DFT results

* a-InGaZnO$_{4}$ cooled at a rate of 270 × 10¹² K/s, O atom (bonded to 2 In and 2 Zn at 1.99 to 2.12 Å), defect-free, quenched sample 6: LAK on r2SCAN geometries (remark: such values missed their lab check; a learned potential made the glass; the sign means little, as η is near 1) ¹⁷O quadrupole coupling C_Q (eQV_zz/h) -2.47 MHz
* a free-standing (001) film of 6 cation layers cut from polar orthorhombic (Pca21) ZrO2, polar axis c, with 2 × (O replaced by 2 F) on each face per 27 Å² cell, faces named by its polarization as cut: r2SCAN+rVV10 (remark: not checked against measurements; the film left that phase as it relaxed, and what it became depends on the search) mean nearest-neighbor cation–anion distance in cation layer 1 from the polarization's positive face 2.096 angstrom, mean nearest-neighbor cation–anion distance in cation layer 2 from the polarization's positive face 2.130 angstrom, mean nearest-neighbor cation–anion distance in cation layer 3 from the polarization's positive face 2.127 angstrom, mean nearest-neighbor cation–anion distance in cation layer 4 from the polarization's positive face 2.127 angstrom, mean nearest-neighbor cation–anion distance in cation layer 5 from the polarization's positive face 2.130 angstrom, mean nearest-neighbor cation–anion distance in cation layer 6 from the polarization's positive face 2.096 angstrom
* amorphous In-Ga oxide (In:Ga = 3:1), Ga atom (bonded to 4 O at 1.81 to 1.91 Å) (the lower in coupling of 2 such), defect-free, quenched sample 2: r2SCAN with semicore states (remark: such values missed their lab check; a learned potential made the glass) gallium-71 quadrupolar coupling C_Q 14.2 MHz
* otherwise H-terminated Si(001)-(2×1), reaction AsH3(g) → AsH2* + H* (dissociative adsorption) at the two atoms of one dimer (bare Si and bare Si), 2.36 nm² cell: HSE06-D3(BJ)//r2SCAN+rVV10 with a CCSD(T) cluster correction (remark: r2SCAN+rVV10 missed its lab check on barriers) forward reaction barrier from the adsorbed state 0.64 eV, saddle-point energy relative to the separated reactants -0.17 eV, barrier for the reverse reaction 2.47 eV